Simulation summary

r2SCAN predicts that an In atom (bonded to 6 O; 3.95 Å from the defect) at an O vacancy holding one H (charge +1; as H on metal; the missing O was bonded to 3 In and 1 Zn; nearest metals In at 2.1 Å, In at 2.2 Å, Zn at 2.2 Å, In at 2.4 Å and Ga at 2.9 Å) in a-InGaZnO (In:Ga:Zn = 3:1:1) (remark: not checked against measurements; a learned potential made the glass; without the cell's charged background, about 0.2 eV higher per unit of positive charge; with the core hole its sign may differ) has an initial-state In 1s binding-energy shift (relative to its element's mean in the defect-free film) of 0.09 eV and an initial-state In 1s binding-energy shift (relative to the same atom without the defect) of 0.26 eV.
r2SCAN gives an In atom (bonded to 6 O; 3.98 Å from the defect) at an O vacancy holding one H (charge -1; as H on metal; the missing O was bonded to 5 Zn; nearest metals Zn at 1.8 Å, Zn at 1.9 Å, Zn at 2.1 Å, Zn at 2.2 Å and Zn at 2.3 Å) in non-crystalline In-Zn oxide of metal composition In:Zn = 1:2 (remark: not checked against measurements; a learned potential made the glass; it may ionize in a larger cell; metals trap two of the electrons, and in HSE06 such forms are almost never as stable as charge +1; without the cell's charged background, about 0.2 eV higher per unit of positive charge; with the core hole its sign may differ) an initial-state In 1s binding-energy shift (relative to its element's mean in the defect-free film) of 0.23 eV and an initial-state In 1s binding-energy shift (relative to the same atom without the defect) of 0.03 eV.
r2SCAN gives an In atom (bonded to 6 O; 3.54 Å from the defect) at interstitial H (charge -1; as H on metal; nearest metals Ga at 1.7 Å, Zn at 1.8 Å, Ga at 2.7 Å, Ga at 3.1 Å and In at 3.2 Å) in a-InGaZnO (In:Ga:Zn = 2:3:1) (remark: not checked against measurements; a learned potential made the glass; usually not the lowest form at this charge; without the cell's charged background, about 0.2 eV higher per unit of positive charge; with the core hole its sign may differ) an initial-state In 1s binding-energy shift (relative to its element's mean in the defect-free film) of -0.35 eV and an initial-state In 1s binding-energy shift (relative to the same atom without the defect) of 0.02 eV.
r2SCAN gives an In atom (bonded to 6 O; 3.16 Å from the defect) at an O vacancy (charge +2; the missing O was bonded to 2 In and 1 Ga; nearest metals Ga at 2.1 Å, In at 2.3 Å, In at 3.2 Å, In at 3.2 Å and Zn at 4.0 Å) in InGaZnO$_4$ in a low-density amorphous state at 4.75 g/cm³ (remark: not checked against measurements; a learned potential made the glass; includes a lasting rearrangement of the glass; without the cell's charged background, about 0.2 eV higher per unit of positive charge; with the core hole its sign may differ) an initial-state In 1s binding-energy shift (relative to its element's mean in the defect-free film) of -0.03 eV and an initial-state In 1s binding-energy shift (relative to the same atom without the defect) of -0.13 eV.
r2SCAN gives an In atom (bonded to 5 O; 3.89 Å from the defect) at an O vacancy holding one H (charge +1; as H on metal; the missing O was bonded to 1 In and 2 Ga; nearest metals In at 1.6 Å, Ga at 1.9 Å, Ga at 3.2 Å, In at 3.2 Å and Ga at 3.3 Å) in amorphous In-Ga oxide (In:Ga = 2:1) (remark: not checked against measurements; a learned potential made the glass; includes a lasting rearrangement of the glass; without the cell's charged background, about 0.2 eV higher per unit of positive charge; with the core hole its sign may differ) an initial-state In 1s binding-energy shift (relative to its element's mean in the defect-free film) of -0.22 eV and an initial-state In 1s binding-energy shift (relative to the same atom without the defect) of -0.16 eV.
r2SCAN gives an In atom (bonded to 5 O; 3.38 Å from the defect) at an O vacancy (charge +2; the missing O was bonded to 4 In; nearest metals In at 2.3 Å, In at 2.5 Å, In at 2.6 Å, Zn at 3.2 Å and In at 3.4 Å) in a-InGaZnO (In:Ga:Zn = 4:2:3) (remark: not checked against measurements; a learned potential made the glass; without the cell's charged background, about 0.2 eV higher per unit of positive charge; with the core hole its sign may differ) an initial-state In 1s binding-energy shift (relative to its element's mean in the defect-free film) of 0.31 eV and an initial-state In 1s binding-energy shift (relative to the same atom without the defect) of 0.17 eV.
r2SCAN predicts that an In atom (bonded to 5 O; 3.60 Å from the defect) at an O vacancy (charge +2; the missing O was bonded to 2 In and 1 Zn; nearest metals Zn at 2.3 Å, In at 2.3 Å, In at 2.5 Å, Zn at 3.0 Å and Zn at 3.1 Å) in amorphous In-Zn oxide (In:Zn = 5:1) (remark: not checked against measurements; a learned potential made the glass; without the cell's charged background, about 0.2 eV higher per unit of positive charge; with the core hole its sign may differ) has an initial-state In 1s binding-energy shift (relative to its element's mean in the defect-free film) of 0.37 eV and an initial-state In 1s binding-energy shift (relative to the same atom without the defect) of 0.22 eV.
r2SCAN predicts that an In atom (bonded to 5 O; 3.49 Å from the defect) at an O vacancy (charge +2; the missing O was bonded to 3 In; nearest metals In at 2.0 Å, In at 2.5 Å, In at 3.4 Å, In at 3.5 Å and In at 3.7 Å) in amorphous In-Zn oxide (In:Zn = 2:1) (remark: not checked against measurements; a learned potential made the glass; without the cell's charged background, about 0.2 eV higher per unit of positive charge; with the core hole its sign may differ) has an initial-state In 1s binding-energy shift (relative to its element's mean in the defect-free film) of -0.48 eV and an initial-state In 1s binding-energy shift (relative to the same atom without the defect) of -0.22 eV.
r2SCAN predicts that an In atom (bonded to 5 O; 3.66 Å from the defect) at interstitial H (charge +1; as a hydroxyl; nearest metals Ga at 2.4 Å, Zn at 2.4 Å, Ga at 2.9 Å, Zn at 3.0 Å and In at 3.3 Å) in a-InGaZnO (In:Ga:Zn = 2:1:2) (remark: not checked against measurements; a learned potential made the glass; without the cell's charged background, about 0.2 eV higher per unit of positive charge; with the core hole its sign may differ) has an initial-state In 1s binding-energy shift (relative to its element's mean in the defect-free film) of 0.38 eV and an initial-state In 1s binding-energy shift (relative to the same atom without the defect) of 0.07 eV.
r2SCAN predicts that an In atom (bonded to 6 O; 2.82 Å from the defect) at interstitial H (charge +1; as a hydroxyl; nearest metals In at 2.5 Å, Ga at 2.7 Å, In at 2.7 Å, In at 2.8 Å and Ga at 2.9 Å) in non-crystalline In-Ga oxide of metal composition In:Ga = 1:1 (remark: not checked against measurements; a learned potential made the glass; without the cell's charged background, about 0.2 eV higher per unit of positive charge; with the core hole its sign may differ) has an initial-state In 1s binding-energy shift (relative to its element's mean in the defect-free film) of -0.46 eV and an initial-state In 1s binding-energy shift (relative to the same atom without the defect) of 0.14 eV.
r2SCAN predicts that an In atom (neighbours O at 2.04, 2.11, 2.22 and 2.23 Å; H at 1.84 Å; nearest metal In at 3.14 Å; 1.84 Å from the defect) at an O vacancy with one H 2.5 Å away (charge -1; as H on metal; the missing O was bonded to 2 In, 1 Ga and 1 Zn; the metals nearest to the vacant site are In at 1.8 Å, In at 1.9 Å, In at 2.7 Å, In at 3.3 Å and Ga at 3.6 Å) in amorphous In-Ga-Zn oxide (In:Ga:Zn = 5:1:3) (remark: not checked against measurements; a learned potential made the glass; it may ionize in a larger cell; metals trap two of the electrons, and in HSE06 such forms are almost never as stable as charge +1; without the cell's charged background, about 0.2 eV higher per unit of positive charge; with the core hole its sign may differ) has an initial-state In 1s binding-energy shift (relative to its element's mean in the defect-free film) of 0.17 eV and an initial-state In 1s binding-energy shift (relative to the same atom without the defect) of 0.31 eV.
r2SCAN predicts that an In atom (bonded to 5 O; 3.56 Å from the defect) at interstitial H (charge +1; as a hydroxyl; nearest metals Ga at 2.5 Å, In at 2.5 Å, Ga at 2.7 Å, In at 2.7 Å and Ga at 3.0 Å) in non-crystalline In-Ga oxide of metal composition In:Ga = 3:1 (remark: not checked against measurements; a learned potential made the glass; includes a lasting rearrangement of the glass; without the cell's charged background, about 0.2 eV higher per unit of positive charge; with the core hole its sign may differ) has an initial-state In 1s binding-energy shift (relative to its element's mean in the defect-free film) of -0.01 eV and an initial-state In 1s binding-energy shift (relative to the same atom without the defect) of -0.19 eV.
r2SCAN gives an In atom (bonded to 6 O; 3.97 Å from the defect) at an O vacancy (charge +2; the missing O was bonded to 2 Ga and 1 Zn; nearest metals Ga at 2.0 Å, Zn at 2.5 Å, Zn at 3.1 Å, Ga at 3.2 Å and Zn at 3.4 Å) in a-InGaZnO (In:Ga:Zn = 1:3:6) (remark: not checked against measurements; a learned potential made the glass; includes a lasting rearrangement of the glass; without the cell's charged background, about 0.2 eV higher per unit of positive charge; with the core hole its sign may differ) an initial-state In 1s binding-energy shift (relative to its element's mean in the defect-free film) of -0.31 eV and an initial-state In 1s binding-energy shift (relative to the same atom without the defect) of -0.02 eV.
r2SCAN gives an In atom (bonded to 6 O; 3.08 Å from the defect) at interstitial H (charge -1; as a hydroxyl; nearest metals Zn at 2.5 Å, Zn at 2.5 Å, Zn at 2.7 Å, Ga at 2.8 Å and In at 3.1 Å) in a-InGaZnO (In:Ga:Zn = 1:1:2) (remark: not checked against measurements; a learned potential made the glass; it may ionize in a larger cell; metals trap two of the electrons, and in HSE06 such forms are almost never as stable as charge +1; includes a lasting rearrangement of the glass; without the cell's charged background, about 0.2 eV higher per unit of positive charge; with the core hole its sign may differ) an initial-state In 1s binding-energy shift (relative to its element's mean in the defect-free film) of -0.09 eV and an initial-state In 1s binding-energy shift (relative to the same atom without the defect) of -0.19 eV.
r2SCAN predicts that an In atom (bonded to 6 O; to 5 O without the defect; 3.19 Å from the defect) at interstitial H (charge -1; as a hydroxyl; nearest metals Ga at 2.4 Å, Ga at 2.7 Å, In at 2.7 Å, Ga at 2.8 Å and In at 3.2 Å) in non-crystalline In-Ga oxide of metal composition In:Ga = 1:5 (remark: not checked against measurements; a learned potential made the glass; it may ionize in a larger cell; metals trap two of the electrons, and in HSE06 such forms are almost never as stable as charge +1; without the cell's charged background, about 0.2 eV higher per unit of positive charge; with the core hole its sign may differ) has an initial-state In 1s binding-energy shift (relative to its element's mean in the defect-free film) of -0.07 eV and an initial-state In 1s binding-energy shift (relative to the same atom without the defect) of -0.25 eV.
r2SCAN gives an In atom (with a share of the trapped electrons; neighbours O at 2.11, 2.14, 2.26 and 2.46 Å; nearest metal In at 2.83 Å; 1.69 Å from the defect) at an O vacancy with one H 4.6 Å away (charge -1; as H on metal; the missing O was bonded to 3 In and 1 Zn; the metals nearest to the vacant site are In at 1.7 Å, In at 2.3 Å, In at 2.5 Å, In at 2.5 Å and Zn at 3.5 Å) in non-crystalline In-Zn oxide of metal composition In:Zn = 1:1 (remark: not checked against measurements; a learned potential made the glass; it may ionize in a larger cell; metals trap two of the electrons, and in HSE06 such forms are almost never as stable as charge +1; without the cell's charged background, about 0.2 eV higher per unit of positive charge; with the core hole its sign may differ) an initial-state In 1s binding-energy shift (relative to its element's mean in the defect-free film) of 0.17 eV and an initial-state In 1s binding-energy shift (relative to the same atom without the defect) of -0.21 eV.
r2SCAN gives an In atom (bonded to 6 O; 3.60 Å from the defect) at interstitial H (charge +1; as a hydroxyl; nearest metals Zn at 2.3 Å, Ga at 2.5 Å, Ga at 2.6 Å, In at 2.6 Å and In at 2.9 Å) in a-InGaZnO (In:Ga:Zn = 2:1:3) (remark: not checked against measurements; a learned potential made the glass; without the cell's charged background, about 0.2 eV higher per unit of positive charge; with the core hole its sign may differ) an initial-state In 1s binding-energy shift (relative to its element's mean in the defect-free film) of 0.22 eV and an initial-state In 1s binding-energy shift (relative to the same atom without the defect) of 0.08 eV.
r2SCAN predicts that an In atom (bonded to 7 O; to 6 O without the defect; 2.75 Å from the defect) at interstitial H (charge -1; as a hydroxyl; nearest metals Ga at 2.6 Å, Ga at 2.6 Å, In at 2.6 Å, Ga at 2.6 Å and In at 2.7 Å) in a-InGaZnO (In:Ga:Zn = 3:2:1) (remark: not checked against measurements; a learned potential made the glass; it may ionize in a larger cell; metals trap two of the electrons, and in HSE06 such forms are almost never as stable as charge +1; without the cell's charged background, about 0.2 eV higher per unit of positive charge; with the core hole its sign may differ) has an initial-state In 1s binding-energy shift (relative to its element's mean in the defect-free film) of 0.05 eV and an initial-state In 1s binding-energy shift (relative to the same atom without the defect) of 0.02 eV.
r2SCAN predicts that an In atom (bonded to 5 O and 1 H; to 6 O without the defect; 1.93 Å from the defect) at interstitial H (charge -1; as H on metal; nearest metals Ga at 1.7 Å, In at 1.9 Å, Ga at 3.0 Å, Ga at 3.3 Å and In at 3.3 Å) in non-crystalline In-Ga oxide of metal composition In:Ga = 1:2 (remark: not checked against measurements; a learned potential made the glass; usually not the lowest form at this charge; without the cell's charged background, about 0.2 eV higher per unit of positive charge; with the core hole its sign may differ) has an initial-state In 1s binding-energy shift (relative to its element's mean in the defect-free film) of 0.48 eV and an initial-state In 1s binding-energy shift (relative to the same atom without the defect) of 0.29 eV.
r2SCAN gives an In atom (bonded to 6 O; 3.44 Å from the defect) at interstitial H (charge +1; as a hydroxyl; nearest metals Ga at 2.3 Å, In at 2.7 Å, In at 2.7 Å, In at 2.9 Å and In at 2.9 Å) in a-InGaZnO (In:Ga:Zn = 3:1:2) (remark: not checked against measurements; a learned potential made the glass; includes a lasting rearrangement of the glass; without the cell's charged background, about 0.2 eV higher per unit of positive charge; with the core hole its sign may differ) an initial-state In 1s binding-energy shift (relative to its element's mean in the defect-free film) of 0.01 eV and an initial-state In 1s binding-energy shift (relative to the same atom without the defect) of 0.06 eV.